Calculated properties

crystal; symmetry; system; method; result
Sc2CuGa; #123; -; rev-vdW-DF2; ΔEf -0.5 eV per atom
PtAg3; #221; -; rev-vdW-DF2; volume 17 Å3/atom
Y3IrAg2; #164; -; DFT (r2SCAN); electrical resistivity at 300 K 20 uOhm cm
BeZnGe2N4; #82; at 1.5 GPa; DFT (PBEsol); static k value 10